Relaxed structures from a DFT study of the etch step CF3I(g) → CF3 (on 1 Ge) + I (on 1 Ge) (CF3I breaking its C-I bond) on bare Ge(111), with adatoms and rest atoms (2×2)

They can include metastable forms, forms that only their symmetry keeps from distorting, and reference structures, such as a clean host or a free molecule. Many lattices were held, and may come from another functional. Learned potentials proposed many of the starting structures, and made any amorphous part.

A slab (75 Ge and 12 H atoms), relaxed in r2SCAN+rVV10 with the first 36 atoms held:
87
Lattice="13.8561 0 0 -6.928 11.9997 0 0 0 27.5" pbc="T T F"
H 0.021 0.011 6.003
H 6.934 0.01 6
H 3.463 1.998 6.003
H 10.391 2.024 6.003
H 0.006 4.01 6
H 6.949 4.011 6.003
H 3.463 6.024 6.003
H 10.391 5.998 6.003
H 0.022 8.011 6.003
H 6.934 8.01 6
H -3.465 10.024 6.003
H 3.463 9.998 6.003
Ge 0 0 7.544
Ge 6.928 0 7.544
Ge 3.464 2 7.544
Ge 10.392 2 7.544
Ge 0 4 7.544
Ge 6.928 4 7.544
Ge -3.464 6 7.544
Ge 3.464 6 7.544
Ge 0 8 7.544
Ge 6.928 8 7.544
Ge -3.464 10 7.544
Ge 3.464 10 7.544
Ge 4.619 0 8.36
Ge 11.547 0 8.36
Ge 1.155 2 8.36
Ge 8.083 2 8.36
Ge -2.309 4 8.36
Ge 4.619 4 8.36
Ge 1.155 6 8.36
Ge 8.083 6 8.36
Ge -2.309 8 8.36
Ge 4.619 8 8.36
Ge -5.773 10 8.36
Ge 1.155 10 8.36
Ge 4.701 0 10.802
Ge 11.549 0.002 10.842
Ge 8.044 1.93 10.802
Ge 1.119 2.07 10.802
Ge -2.228 4.003 10.801
Ge 4.622 4.003 10.843
Ge 1.116 5.931 10.802
Ge 8.046 6.07 10.802
Ge -2.307 8.002 10.844
Ge 4.701 8 10.802
Ge 8.044 9.928 10.801
Ge 1.117 10.07 10.803
Ge -4.619 11.997 11.248
Ge 9.238 3.997 11.252
Ge 2.311 7.998 11.25
Ge 9.257 0 11.743
Ge 5.765 2.016 11.74
Ge 12.695 1.986 11.736
Ge 2.329 4.001 11.741
Ge -1.162 6.016 11.743
Ge 5.768 5.986 11.743
Ge -4.599 7.999 11.744
Ge -1.162 9.985 11.743
Ge 5.766 10.015 11.74
Ge 2.319 0.017 13.637
Ge 9.247 4.027 13.64
Ge 2.31 8.021 13.639
Ge 5.863 1.863 14.246
Ge -1.069 2.151 14.241
Ge 2.146 4.011 14.247
Ge -1.065 5.863 14.25
Ge 5.863 9.865 14.245
Ge -1.07 10.15 14.25
Ge 9.072 0.012 14.25
Ge 5.86 6.153 14.25
Ge 9.073 8.011 14.251
Ge 0.105 0.008 14.785
Ge 3.419 1.924 14.793
Ge 10.344 2.098 14.784
Ge 7.033 4.007 14.789
Ge 10.348 5.927 14.802
Ge 3.415 6.098 14.785
Ge 0.103 8.007 14.792
Ge 3.419 9.926 14.792
Ge -3.514 10.097 14.788
Ge 6.927 0.006 15.508
Ge 0.001 4.002 15.498
Ge 6.928 8.009 15.508
Ge 2.31 0.007 16.227
Ge 9.24 4.002 16.235
Ge 2.317 8.006 16.233

A slab (1 C, 3 F, 75 Ge, 12 H and 1 I atoms), relaxed in r2SCAN+rVV10 with the first 36 atoms held:
92
Lattice="13.8561 0 0 -6.928 11.9997 0 0 0 27.5" pbc="T T F"
H 0.021 0.011 6.003
H 6.934 0.01 6
H 3.463 1.998 6.003
H 10.391 2.024 6.003
H 0.006 4.01 6
H 6.949 4.011 6.003
H 3.463 6.024 6.003
H 10.391 5.998 6.003
H 0.022 8.011 6.003
H 6.934 8.01 6
H -3.465 10.024 6.003
H 3.463 9.998 6.003
Ge 0 0 7.544
Ge 6.928 0 7.544
Ge 3.464 2 7.544
Ge 10.392 2 7.544
Ge 0 4 7.544
Ge 6.928 4 7.544
Ge -3.464 6 7.544
Ge 3.464 6 7.544
Ge 0 8 7.544
Ge 6.928 8 7.544
Ge -3.464 10 7.544
Ge 3.464 10 7.544
Ge 4.619 0 8.36
Ge 11.547 0 8.36
Ge 1.155 2 8.36
Ge 8.083 2 8.36
Ge -2.309 4 8.36
Ge 4.619 4 8.36
Ge 1.155 6 8.36
Ge 8.083 6 8.36
Ge -2.309 8 8.36
Ge 4.619 8 8.36
Ge -5.773 10 8.36
Ge 1.155 10 8.36
Ge 4.7 0.003 10.802
Ge 11.546 0 10.842
Ge 8.042 1.931 10.803
Ge 1.119 2.069 10.8
Ge -2.23 4.003 10.8
Ge 4.626 4.004 10.842
Ge 1.115 5.933 10.8
Ge 8.045 6.072 10.803
Ge -2.313 8.012 10.841
Ge 4.7 8.003 10.804
Ge 8.042 9.931 10.802
Ge 1.115 10.07 10.803
Ge 9.236 3.999 11.248
Ge 2.31 7.999 11.251
Ge -4.618 11.997 11.254
Ge 9.255 0.001 11.745
Ge 5.764 2.017 11.746
Ge 12.694 1.985 11.727
Ge 2.331 4.001 11.729
Ge -1.167 6.024 11.723
Ge 5.766 5.988 11.746
Ge -4.602 8.002 11.745
Ge -1.162 9.989 11.746
Ge 5.765 10.018 11.747
Ge 2.324 0.021 13.642
Ge 9.239 4.029 13.637
Ge 2.323 8.037 13.639
Ge -1.084 2.132 14.227
Ge 2.176 4.019 14.229
Ge -1.091 5.921 14.227
Ge 9.072 0.022 14.255
Ge 5.861 1.875 14.256
Ge 5.861 6.161 14.255
Ge 9.071 8.031 14.251
Ge 5.865 9.877 14.259
Ge -1.073 10.165 14.253
Ge 0.115 0.015 14.799
Ge 3.418 1.927 14.803
Ge 10.338 2.108 14.794
Ge 7.032 4.017 14.791
Ge 10.331 5.939 14.798
Ge 3.417 6.11 14.794
Ge 0.111 8.031 14.796
Ge 3.421 9.937 14.799
Ge -3.511 10.107 14.806
Ge -0.009 4.03 15.369
Ge 6.929 0.016 15.512
Ge 6.93 8.016 15.513
Ge 2.305 0.03 16.243
Ge 9.24 4.014 16.237
Ge 2.311 8.008 16.239
I 0.541 2.981 18.214
C 1.052 1.951 20.117
F 0.441 0.762 20.188
F 2.372 1.74 20.204
F 0.676 2.675 21.176

A slab (1 C, 3 F, 75 Ge, 12 H and 1 I atoms), relaxed in r2SCAN+rVV10 with the first 36 atoms held:
92
Lattice="13.8561 0 0 -6.928 11.9997 0 0 0 27.5" pbc="T T F"
H 0.021 0.011 6.003
H 6.934 0.01 6
H 3.463 1.998 6.003
H 10.391 2.024 6.003
H 0.006 4.01 6
H 6.949 4.011 6.003
H 3.463 6.024 6.003
H 10.391 5.998 6.003
H 0.022 8.011 6.003
H 6.934 8.01 6
H -3.465 10.024 6.003
H 3.463 9.998 6.003
Ge 0 0 7.544
Ge 6.928 0 7.544
Ge 3.464 2 7.544
Ge 10.392 2 7.544
Ge 0 4 7.544
Ge 6.928 4 7.544
Ge -3.464 6 7.544
Ge 3.464 6 7.544
Ge 0 8 7.544
Ge 6.928 8 7.544
Ge -3.464 10 7.544
Ge 3.464 10 7.544
Ge 4.619 0 8.36
Ge 11.547 0 8.36
Ge 1.155 2 8.36
Ge 8.083 2 8.36
Ge -2.309 4 8.36
Ge 4.619 4 8.36
Ge 1.155 6 8.36
Ge 8.083 6 8.36
Ge -2.309 8 8.36
Ge 4.619 8 8.36
Ge -5.773 10 8.36
Ge 1.155 10 8.36
Ge 4.691 0.009 10.784
Ge 8.032 1.936 10.811
Ge 1.13 2.053 10.781
Ge -2.235 3.998 10.808
Ge 4.636 4.005 10.841
Ge 1.125 5.937 10.807
Ge 8.05 6.082 10.812
Ge -2.321 8.028 10.837
Ge 4.705 8.016 10.813
Ge 8.046 9.944 10.784
Ge 1.108 10.071 10.811
Ge 4.612 11.991 10.842
Ge -4.613 11.994 11.234
Ge 9.231 4.002 11.265
Ge 2.314 8.006 11.265
Ge 9.25 0.006 11.749
Ge 12.701 1.972 11.712
Ge 2.34 3.99 11.713
Ge -1.173 6.037 11.694
Ge 5.766 5.995 11.75
Ge 5.752 2.013 11.765
Ge -4.606 8.019 11.761
Ge -1.171 10.002 11.758
Ge 5.779 10.028 11.766
Ge 2.313 0.016 13.552
Ge 9.21 4.044 13.66
Ge 2.317 8.065 13.66
Ge 12.712 1.972 14.218
Ge 2.337 3.988 14.218
Ge -1.167 6.048 14.189
Ge 9.052 0.019 14.26
Ge 5.829 1.868 14.286
Ge 5.865 6.173 14.262
Ge 9.067 8.082 14.281
Ge 5.878 9.897 14.289
Ge -1.124 10.194 14.277
Ge 10.295 2.114 14.827
Ge 7.007 4.015 14.817
Ge 10.281 5.957 14.839
Ge 3.425 6.149 14.828
Ge 0.113 8.085 14.834
Ge 3.428 9.955 14.821
Ge 3.38 1.798 14.879
Ge -0.009 4.023 14.873
Ge -3.572 10.205 14.871
Ge -6.694 11.978 14.881
Ge 6.921 0.02 15.532
Ge 6.923 8.02 15.532
Ge 9.227 4.02 16.277
Ge 2.308 8.028 16.278
Ge 2.317 0.01 16.412
I -0.016 4.039 17.434
C -4.55 11.976 18.459
F 3.655 0.021 18.896
F -5.103 10.848 18.949
F 1.726 1.017 19.011

A slab (1 C, 3 F, 75 Ge, 12 H and 1 I atoms), relaxed in r2SCAN+rVV10 with the first 36 atoms held:
92
Lattice="13.8561 0 0 -6.928 11.9997 0 0 0 27.5" pbc="T T F"
H 0.021 0.011 6.003
H 6.934 0.01 6
H 3.463 1.998 6.003
H 10.391 2.024 6.003
H 0.006 4.01 6
H 6.949 4.011 6.003
H 3.463 6.024 6.003
H 10.391 5.998 6.003
H 0.022 8.011 6.003
H 6.934 8.01 6
H -3.465 10.024 6.003
H 3.463 9.998 6.003
Ge 0 0 7.544
Ge 6.928 0 7.544
Ge 3.464 2 7.544
Ge 10.392 2 7.544
Ge 0 4 7.544
Ge 6.928 4 7.544
Ge -3.464 6 7.544
Ge 3.464 6 7.544
Ge 0 8 7.544
Ge 6.928 8 7.544
Ge -3.464 10 7.544
Ge 3.464 10 7.544
Ge 4.619 0 8.36
Ge 11.547 0 8.36
Ge 1.155 2 8.36
Ge 8.083 2 8.36
Ge -2.309 4 8.36
Ge 4.619 4 8.36
Ge 1.155 6 8.36
Ge 8.083 6 8.36
Ge -2.309 8 8.36
Ge 4.619 8 8.36
Ge -5.773 10 8.36
Ge 1.155 10 8.36
Ge 4.703 0.003 10.801
Ge 11.547 0.005 10.843
Ge 8.043 1.93 10.802
Ge 1.119 2.07 10.799
Ge -2.228 4.006 10.799
Ge 4.627 4.005 10.842
Ge 1.115 5.932 10.801
Ge 8.047 6.072 10.802
Ge -2.308 8.01 10.844
Ge 4.704 8.002 10.801
Ge 8.043 9.929 10.802
Ge 1.12 10.072 10.802
Ge 9.24 3.999 11.246
Ge 2.314 7.999 11.242
Ge -4.616 11.998 11.241
Ge 9.257 0.003 11.749
Ge 5.766 2.017 11.744
Ge 12.695 1.989 11.728
Ge 2.333 4.001 11.727
Ge -1.166 6.022 11.733
Ge 5.77 5.988 11.746
Ge -4.599 8.001 11.747
Ge -1.158 9.989 11.746
Ge 5.764 10.019 11.74
Ge 2.321 0.01 13.632
Ge 9.227 4.022 13.634
Ge 2.317 8.026 13.632
Ge -1.082 2.135 14.228
Ge 2.193 4.011 14.228
Ge -1.081 5.889 14.232
Ge 5.863 9.864 14.247
Ge 9.074 0.013 14.256
Ge 5.87 1.869 14.251
Ge 5.869 6.153 14.253
Ge 9.075 8.012 14.259
Ge -1.067 10.159 14.254
Ge 0.107 0.006 14.783
Ge 3.428 1.912 14.793
Ge 10.338 2.103 14.787
Ge 7.032 4.009 14.808
Ge 10.339 5.919 14.801
Ge 3.426 6.108 14.784
Ge 0.109 8.014 14.785
Ge 3.419 9.925 14.797
Ge -3.51 10.097 14.793
Ge 0.022 4.009 15.392
Ge 6.928 0.012 15.516
Ge 6.931 8.014 15.515
Ge 2.307 0.012 16.229
Ge 9.261 4 16.243
Ge 2.308 7.997 16.233
I -1.274 4.002 18.205
F 10.142 3.36 19.776
C 11.303 3.989 20.024
F -2.841 5.234 20.419
F 11.902 3.361 21.039

A slab (1 C, 3 F, 75 Ge, 12 H and 1 I atoms), relaxed in r2SCAN+rVV10 with the first 36 atoms held:
92
Lattice="13.8561 0 0 -6.928 11.9997 0 0 0 27.5" pbc="T T F"
H 0.021 0.011 6.003
H 6.934 0.01 6
H 3.463 1.998 6.003
H 10.391 2.024 6.003
H 0.006 4.01 6
H 6.949 4.011 6.003
H 3.463 6.024 6.003
H 10.391 5.998 6.003
H 0.022 8.011 6.003
H 6.934 8.01 6
H -3.465 10.024 6.003
H 3.463 9.998 6.003
Ge 0 0 7.544
Ge 6.928 0 7.544
Ge 3.464 2 7.544
Ge 10.392 2 7.544
Ge 0 4 7.544
Ge 6.928 4 7.544
Ge -3.464 6 7.544
Ge 3.464 6 7.544
Ge 0 8 7.544
Ge 6.928 8 7.544
Ge -3.464 10 7.544
Ge 3.464 10 7.544
Ge 4.619 0 8.36
Ge 11.547 0 8.36
Ge 1.155 2 8.36
Ge 8.083 2 8.36
Ge -2.309 4 8.36
Ge 4.619 4 8.36
Ge 1.155 6 8.36
Ge 8.083 6 8.36
Ge -2.309 8 8.36
Ge 4.619 8 8.36
Ge -5.773 10 8.36
Ge 1.155 10 8.36
Ge 4.7 0.006 10.801
Ge 11.546 0.004 10.84
Ge 8.04 1.934 10.801
Ge 1.118 2.074 10.8
Ge -2.229 4.005 10.8
Ge 4.618 4.005 10.845
Ge 1.116 5.933 10.801
Ge 8.045 6.075 10.801
Ge -2.308 8.008 10.843
Ge 4.702 8.004 10.8
Ge 8.043 9.933 10.801
Ge 1.117 10.071 10.802
Ge 2.308 0.002 11.247
Ge 9.236 4.002 11.244
Ge 2.313 8 11.251
Ge 9.254 0.004 11.739
Ge 5.763 2.02 11.744
Ge 12.693 1.986 11.727
Ge 2.324 4.003 11.745
Ge -1.164 6.021 11.736
Ge 5.767 5.989 11.74
Ge -4.6 8.004 11.745
Ge -1.162 9.991 11.743
Ge 5.764 10.019 11.735
Ge 2.325 0.023 13.635
Ge 9.243 4.024 13.633
Ge 2.311 8.03 13.642
Ge 9.065 0.02 14.244
Ge -1.073 2.15 14.224
Ge 2.134 4.016 14.246
Ge -1.07 5.865 14.238
Ge 5.862 6.156 14.246
Ge 5.862 9.872 14.239
Ge -1.074 10.156 14.249
Ge 5.856 1.871 14.251
Ge 9.07 8.014 14.251
Ge 0.103 0.014 14.774
Ge 3.412 1.935 14.801
Ge 10.344 2.097 14.775
Ge 7.032 4.011 14.786
Ge 10.346 5.93 14.79
Ge 3.419 6.097 14.783
Ge 0.097 8.007 14.779
Ge 3.42 9.942 14.788
Ge -3.515 10.099 14.789
Ge 6.924 0.011 15.509
Ge -0.02 3.999 15.491
Ge 6.924 8.015 15.506
Ge 2.301 0.018 16.225
Ge 9.243 4.006 16.226
Ge 2.311 8.03 16.237
I 2.661 4.858 18.171
F 1.532 2.249 18.838
C 1.547 3.457 19.406
F 0.291 3.871 19.542
F 2.089 3.345 20.616

A slab (1 C, 3 F, 75 Ge, 12 H and 1 I atoms), relaxed in r2SCAN+rVV10 with the first 36 atoms held:
92
Lattice="13.8561 0 0 -6.928 11.9997 0 0 0 27.5" pbc="T T F"
H 0.021 0.011 6.003
H 6.934 0.01 6
H 3.463 1.998 6.003
H 10.391 2.024 6.003
H 0.006 4.01 6
H 6.949 4.011 6.003
H 3.463 6.024 6.003
H 10.391 5.998 6.003
H 0.022 8.011 6.003
H 6.934 8.01 6
H -3.465 10.024 6.003
H 3.463 9.998 6.003
Ge 0 0 7.544
Ge 6.928 0 7.544
Ge 3.464 2 7.544
Ge 10.392 2 7.544
Ge 0 4 7.544
Ge 6.928 4 7.544
Ge -3.464 6 7.544
Ge 3.464 6 7.544
Ge 0 8 7.544
Ge 6.928 8 7.544
Ge -3.464 10 7.544
Ge 3.464 10 7.544
Ge 4.619 0 8.36
Ge 11.547 0 8.36
Ge 1.155 2 8.36
Ge 8.083 2 8.36
Ge -2.309 4 8.36
Ge 4.619 4 8.36
Ge 1.155 6 8.36
Ge 8.083 6 8.36
Ge -2.309 8 8.36
Ge 4.619 8 8.36
Ge -5.773 10 8.36
Ge 1.155 10 8.36
Ge 4.702 0 10.801
Ge 11.549 0.002 10.844
Ge 8.049 1.929 10.799
Ge 1.115 2.071 10.8
Ge -2.226 4.002 10.801
Ge 4.624 4.005 10.841
Ge 1.115 5.934 10.799
Ge 8.045 6.072 10.802
Ge -2.307 8.004 10.843
Ge 4.703 8.002 10.803
Ge 8.044 9.931 10.804
Ge 1.118 10.072 10.803
Ge 2.311 0.002 11.249
Ge 9.239 3.999 11.245
Ge 2.312 8.001 11.247
Ge 9.258 0 11.748
Ge 5.77 2.015 11.729
Ge 12.694 1.986 11.743
Ge 2.328 4.003 11.727
Ge -1.162 6.017 11.74
Ge 5.768 5.987 11.746
Ge -4.599 8.001 11.747
Ge -1.16 9.985 11.744
Ge 5.766 10.017 11.745
Ge 2.312 0.007 13.641
Ge 9.251 4.021 13.631
Ge 2.32 8.018 13.637
Ge 5.874 1.867 14.225
Ge -1.067 2.156 14.248
Ge 2.146 4.019 14.222
Ge -1.064 5.865 14.245
Ge 9.074 0.013 14.257
Ge 5.86 6.148 14.254
Ge 9.074 8.01 14.256
Ge 5.864 9.864 14.254
Ge -1.062 10.152 14.251
Ge 0.102 0.012 14.795
Ge 3.427 1.936 14.761
Ge 10.346 2.1 14.787
Ge 7.037 4.006 14.787
Ge 10.35 5.923 14.795
Ge 3.417 6.093 14.791
Ge 0.109 8.005 14.785
Ge 3.418 9.922 14.795
Ge -3.506 10.095 14.793
Ge 6.925 0.015 15.508
Ge 0.015 4.01 15.496
Ge 6.928 8.004 15.515
Ge 2.317 0.013 16.229
Ge 9.236 4.003 16.23
Ge 2.314 7.997 16.236
I 4.317 3.487 17.69
F 6.54 5.227 18.458
F 4.634 6.223 18.681
C 5.276 5.067 18.85
F 5.271 4.766 20.147
